Calculated properties

LAK on r2SCAN geometries gives a Ga atom (bonded to 5 O at 1.84 to 2.21 Å) in low-density a-InGaZnO4 (ρ = 5.24 g/cm³) (defect-free, melt-quenched sample 1) (remark: such values missed their lab check; a learned potential made the glass) a ⁷¹Ga quadrupole coupling constant (C_Q) of -17.3 MHz.